LaY in R3̄m, No. 166, (101̄0) face, 6.4 Å film by PBE → average distance from each atom to its closest neighbor 3.406 Å, slab thickness d between the centres of the outermost atoms 5.768 Å, shortest nearest-neighbor distance 3.335 Å
Cd₃MgSSe₃ in R3m, No. 160, (112̄0) face, 4.2 Å film by PBEsol → average distance from each atom to its closest neighbor 2.503 Å, slab thickness d between the centres of the outermost atoms 2.689 Å, shortest nearest-neighbor distance 2.448 Å
CGeSiSn in R3m, No. 160, (112̄0) face, 9.3 Å film by PBEsol → average distance from each atom to its closest neighbor 2.059 Å, slab thickness d between the centres of the outermost atoms 8.599 Å, shortest nearest-neighbor distance 1.783 Å
cesium in Fm3̄m, No. 225, (110) face, 16.1 Å film by PBEsol → average distance from each atom to its closest neighbor 5.309 Å, slab thickness d between the centres of the outermost atoms 13.27 Å, shortest nearest-neighbor distance 5.297 Å
Ga₂Hf in I4₁/amd, No. 141, (001) face, 12.6 Å film by PBEsol → average distance from each atom to its closest neighbor 2.768 Å, slab thickness d between the centres of the outermost atoms 10.80 Å, shortest nearest-neighbor distance 2.732 Å
palladium ditelluride in P3̄m1, No. 164, (101̄0) face, 17.6 Å film by PBE → average distance from each atom to its closest neighbor 2.695 Å, slab thickness d between the centres of the outermost atoms 16.42 Å, shortest nearest-neighbor distance 2.683 Å
CaI₆LaNa in P312, No. 149, (112̄0) face, 11.9 Å film by PBE → average distance from each atom to its closest neighbor 3.098 Å, slab thickness d between the centres of the outermost atoms 11.70 Å, shortest nearest-neighbor distance 2.950 Å
Ba2PtAuAs2 in P-6m2, (11-20) surface, 8.8 Å film by PBEsol → average distance from each atom to its closest neighbor 2.718 Å, slab thickness d between the centres of the outermost atoms 6.995 Å, shortest nearest-neighbor distance 2.411 Å
L10 CuNi, (110) face, 3.5 Å film by PBEsol → average distance from each atom to its closest neighbor 2.388 Å, slab thickness d between the centres of the outermost atoms 1.764 Å, shortest nearest-neighbor distance 2.345 Å
Hf₃SSe₅ in Cm, No. 8, 2D slab, 2 layers by r2SCAN+D3(BJ) → average distance from each atom to its closest neighbor 2.622 Å, thickness between the outermost atoms 9.349 Å, mean interlayer distance 6.195 Å
Hf₂SSe₄Sn₂Te₃, 2D slab by PBEsol → average distance from each atom to its closest neighbor 2.682 Å, thickness between the outermost atoms 3.397 Å, lattice parameter a 7.490 Å, lattice parameter b 13.70 Å, average nearest-neighbor distance around Sn (CN = 6) 2.813 Å
CuO in P42/mmc, (101) surface, 5.1 Å film by PBE → average distance from each atom to its closest neighbor 1.862 Å, slab thickness d between the centres of the outermost atoms 3.574 Å, shortest nearest-neighbor distance 1.835 Å
hafnium titanate in I4̄m2, No. 119, (100) face, 5.9 Å film by PBE → average distance from each atom to its closest neighbor 1.901 Å, slab thickness d between the centres of the outermost atoms 4.797 Å, shortest nearest-neighbor distance 1.753 Å
Cd₄MgS₄Te in I4̄m2, No. 119, (100) face, 8.6 Å film by PBE → average distance from each atom to its closest neighbor 2.523 Å, slab thickness d between the centres of the outermost atoms 7.219 Å, shortest nearest-neighbor distance 2.417 Å
Au₂MgS₄Si in Pmn2₁, No. 31, 2D slab, 1 layer by PBE+D3(BJ) → average distance from each atom to its closest neighbor 2.237 Å, thickness between the outermost atoms 5.078 Å, lattice parameter a 6.310 Å, lattice parameter b 7.533 Å
SnPbSeTe in P4/nmm, (100) surface, 4.4 Å film by r2SCAN → average distance from each atom to its closest neighbor 2.894 Å, slab thickness d between the centres of the outermost atoms 2.269 Å, shortest nearest-neighbor distance 2.838 Å
niobium pentoxide in Pmmn, No. 59, (010) face, 12.9 Å film by PBEsol → average distance from each atom to its closest neighbor 1.865 Å, slab thickness d between the centres of the outermost atoms 10.97 Å, shortest nearest-neighbor distance 1.791 Å
galena (PbS) in Fm-3m, (110) surface, 12.5 Å film by PBEsol → average distance from each atom to its closest neighbor 2.752 Å, slab thickness d between the centres of the outermost atoms 10.46 Å, shortest nearest-neighbor distance 2.735 Å
molybdenum sulfide selenide in C2/m, No. 12, 2D slab, 2 layers by PBE+D3(BJ) → average distance from each atom to its closest neighbor 2.441 Å, thickness between the outermost atoms 9.739 Å, mean interlayer distance 6.290 Å
Ga4AlP5 in Imm2, (100) surface, 7.8 Å film by PBE → average distance from each atom to its closest neighbor 2.354 Å, slab thickness d between the centres of the outermost atoms 6.278 Å, shortest nearest-neighbor distance 2.341 Å
Fe₂NiRu in P4/mmm, No. 123, (110) face, 6.3 Å film by PBEsol → average distance from each atom to its closest neighbor 2.428 Å, slab thickness d between the centres of the outermost atoms 4.318 Å, shortest nearest-neighbor distance 2.361 Å
Si₆Ta₂W in C222, No. 21, (001) face, 13.0 Å film by PBEsol → average distance from each atom to its closest neighbor 2.540 Å, slab thickness d between the centres of the outermost atoms 10.99 Å, shortest nearest-neighbor distance 2.508 Å
CdHgSSe in P3m1, (11-20) surface, 4.2 Å film by LDA → average distance from each atom to its closest neighbor 2.453 Å, slab thickness d between the centres of the outermost atoms 2.716 Å, shortest nearest-neighbor distance 2.418 Å
PtNiSi2, (010) film, about 12 Å thick (on the ordered crystal's own axes), with Pd for the outermost Pt by PBEsol → average distance from each atom to its closest neighbor 2.319 Å, thickness between the outermost atoms 10.32 Å, nearest-neighbour distance from a substitution site to the rest of the slab 2.376 Å
AuCuSn in I4/mmm, No. 139, (001) face, 19.4 Å film by PBE → average distance from each atom to its closest neighbor 2.744 Å, slab thickness d between the centres of the outermost atoms 17.14 Å, shortest nearest-neighbor distance 2.685 Å
MoNbW in Cmcm, No. 63, (001) face, 4.6 Å film by PBE → average distance from each atom to its closest neighbor 2.638 Å, slab thickness d between the centres of the outermost atoms 2.348 Å, shortest nearest-neighbor distance 2.534 Å
GeSnTe₂ in Cm, No. 8, (010) face, 8.6 Å film by PBEsol → average distance from each atom to its closest neighbor 2.819 Å, slab thickness d between the centres of the outermost atoms 6.656 Å, shortest nearest-neighbor distance 2.765 Å
nickel selenide in R3m, No. 160, (112̄0) face, 19.7 Å film by PBEsol → average distance from each atom to its closest neighbor 2.330 Å, slab thickness d between the centres of the outermost atoms 18.26 Å, shortest nearest-neighbor distance 2.295 Å
CoAlO3 in R-3, (0001) surface, 8.6 Å film by PBEsol → average distance from each atom to its closest neighbor 1.833 Å, slab thickness d between the centres of the outermost atoms 6.541 Å, shortest nearest-neighbor distance 1.781 Å
S₃Sb₄Te₃, 2D slab by LDA → average distance from each atom to its closest neighbor 2.672 Å, thickness between the outermost atoms 5.512 Å, lattice parameter a 7.965 Å, lattice parameter b 10.44 Å, average nearest-neighbor distance around Te (CN = 3) 3.012 Å, average nearest-neighbor distance around S (CN = 3) 2.638 Å
rock salt vanadium carbide in Fm3̄m, No. 225, (001) face, 10.3 Å film by PBEsol → average distance from each atom to its closest neighbor 2.002 Å, slab thickness d between the centres of the outermost atoms 8.349 Å, shortest nearest-neighbor distance 1.927 Å
theta-alumina, (001) face, 22.0 Å film by PBE → average distance from each atom to its closest neighbor 1.796 Å, slab thickness d between the centres of the outermost atoms 21.01 Å, shortest nearest-neighbor distance 1.724 Å